Simulation summary

At the HISS level, GaIn2Se2Te (space group P3m1, no. 156) (+0.8% uniaxial strain parallel to [11-20]) shows a calculated band gap of 1.00 eV.
According to vdW-DF-cx, ordered PbS0.2Te0.8 (space group R3m, no. 160) has a calculated band gap of 0.36 eV.
According to mBJ, ZrPd2O6 (space group P-31m) (+0.5% uniaxial strain along [1-100]) has a calculated band gap of 2.13 eV.
According to DFT-PBEsol, B2NP (space group R3m, no. 160) (+1.5% biaxial strain parallel to (10-10)) has a calculated band gap of 0.00 eV.
According to r2SCAN0, Pb3ZnSTe3 (space group R3m) (on the lattice of Pb3CdSTe3) (remark: doubtful: a control may not isolate what it is meant to, or may not be quite as described) has a calculated band gap of 1.39 eV.
According to DFT-r2SCAN, AlGaTe3 (space group Cc, no. 9) has a calculated band gap of 0.80 eV.
According to HISS, InNSc (space group R-3m, no. 166) has a calculated band gap of 0.00 eV.
In the lab, unstrained AlSb (F-43m) shows a band gap of 1.65 eV (300 K). According to RS-DDH, aluminum antimonide (+1% uniaxial strain parallel to [110]) has a calculated band gap of 1.57 eV.
At the DFT-HSE06 level, GaGeLiS3Se (space group P1, no. 1) shows a calculated band gap of 3.63 eV.
At the r2SCAN+D4 level, BrClCuLi4N (space group Imm2, no. 44) ((010) in-plane biaxial strain of +1%, no out-of-plane cell relaxation) shows a calculated band gap of 1.42 eV.
At the DFT-PBEsol level, H6PdRb2 (space group Fm-3m, no. 225) (+1.6% axial strain along [110] at fixed cross-section) shows a calculated band gap of 3.43 eV.
At the DFT-HSE06 level, beta-strontium bromide (space group Fm-3m, no. 225) shows a calculated band gap of 5.31 eV.
At the HSE06+D3(BJ) level, titanium monofluoride (space group R-3m, no. 166) (at 6 gigapascals) shows a calculated band gap of 0.00 eV.
At the DFT-HSE06 level, Hf3Sn (space group P63/mmc) shows a calculated band gap of 0.00 eV.
According to optB86b-vdW, Ba4FIN2 (space group R-3m, no. 166) has a calculated band gap of 1.02 eV.
Experiment gives unstrained Cu2S3Si (phase not stated) a band gap of 2.56 eV. According to TASK, Cu2S3Si (space group Cmc21, no. 36) (-2% biaxial strain parallel to (001)) has a calculated band gap of 1.85 eV.